crystal  system  theory  Wiberg bond order from Se to oxo
aqueous species SeO$_3$²⁻  trigonal pyramidal, singlet  ωB97M-V/SMD//B3LYP-D4 with no outer waters  0.95